Calculated properties

We ran r2SCAN on interstitial cobalt diffusion in tetragonal MoSi2 (space group I4/mmm) and found that its magnetic moment of Co (at the transition state) is 0.46 μB, its relaxation volume (at the transition state) is 18.9 Å³, its shortest Co-Si distance (at the transition state) is 1.96 Å and its shortest Co-Mo distance (at the transition state) is 2.12 Å.

We ran PBEsol on the Co impurity on the (111) surface of cubic Ir (space group Fm-3m) (unreconstructed stepped (332) surface, 12.5 Å wide terraces, close-packed B steps with triangular microfacets, one step-edge Ir replaced by Co every 8.1 Å along the edge) and found that its magnetic moment of Co is 1.7 μB.